Task: estimate the DFT (r2SCAN) result for Ru6MoCr (P-6m2, No. 187) (+3% strain applied along the [11-20] axis).
Answer: volume 13.7 Å3/atom

Q: What does DFT (r2SCAN) give for TiCo4Al3 (I4/mmm) (at 6 GPa)?
A: The volume is 11.4 Å3/atom.